AlGaTe5 in I-4 by DD-RSH-CAM => calculated bandgap energy 1.81 eV
CdN₆ in C2, +2.4% [100] uniaxial strain, lateral dimensions fixed by TASK => calculated bandgap energy 3.27 eV
CdHg₂Zn₂Se₅ in R3m, +3.6% (0001) biaxial strain by r2SCAN+D4 => calculated bandgap energy 0.31 eV
Zr₅CN₄ in P6̄m2 by DFT (LDA) => calculated bandgap energy 0.00 eV